First-principles data

| Crystal | Space group | Method | Calculated energy band gap [eV] | measured |
|---|---|---|---|---|
| potassium ferrate(VI) | Pnma, No. 62 | hybrid DFT (HSE06) | 3.62 | - |
| ordered Cd0.5Zn0.5Te0.5S0.5 | Cc, No. 9 | hybrid DFT (HSE06) | 1.90 | - |
| Sr2ZnAs2 | Ibam | hybrid DFT (HSE06) | 1.12 | - |
| SnAs2S2 | R-3m, No. 166 | rev-vdW-DF2 | 0.00 | - |
| Hf3Ru3SiAs2 | P-62m | DFT (r2SCAN) | 0.00 | - |
| Cs2HfWB2O9 | P212121 | hybrid DFT (HSE06) | 5.65 | - |
| CsCuO | Ibca, No. 73 | r2SCAN+U | 2.37 | - |
| Pb8S11 | C2, No. 5 | hybrid DFT (HSE06) | 1.19 | - |
| indium(III) nitride | - | hybrid DFT (HSE06) | 0.71 | band gap 0.67 eV (direct) |
| ordered Zr0.5Ti0.5RuRhAl | R3m, No. 160 | hybrid DFT (HSE06) | 0.34 | - |
| ZnAlBO4 | Pnma, No. 62 | DFT (PBEsol) | 4.19 | - |
| Bi2PTe3Br3 | P31m, No. 157 | hybrid DFT (HSE06) | 1.49 | - |